DFT results

| Compound | Case | Functional | Remark | ΔBE(Zn 2p) relative to the Zn mean in the defect-free film [eV] |
|---|---|---|---|---|
| amorphous Ga-Zn oxide (Ga:Zn = 1:5) | Zn atom (neighbours O at 1.97, 1.97 and 2.03 Å; H at 1.61 Å; nearest metal Zn at 2.76 Å; 1.61 Å from the defect) at interstitial H (charge -1; as H on metal; nearest metals Zn at 1.6 Å, Zn at 1.7 Å, Ga at 3.3 Å, Zn at 3.4 Å and Zn at 3.5 Å) | HSE06 ΔSCF on r²SCAN geometries | not checked against measurements; a learned potential made the glass; usually not the lowest form at this charge; includes a lasting rearrangement of the glass; without the cell's charged background, about 0.2 eV higher per unit of positive charge | 0.09 |
| amorphous InGaZnO4 generated with a cooling rate of 3 K/ps | Zn atom (neighbours O at 1.97, 2.03 and 2.05 Å; H at 1.62 Å; nearest metal Zn at 2.77 Å; 1.62 Å from the defect) at an O vacancy with one H 2.2 Å away (charge -1; as H on metal; the missing O was bonded to 2 Ga and 1 Zn; the metals nearest to the vacant site are Ga at 1.6 Å, Ga at 1.6 Å, Zn at 2.1 Å, Ga at 3.2 Å and Zn at 3.4 Å) | HSE06 ΔSCF on r²SCAN geometries | not checked against measurements; a learned potential made the glass; metals trap two of the electrons, and in HSE06 such forms are almost never as stable as charge +1; without the cell's charged background, about 0.2 eV higher per unit of positive charge | 0.14 |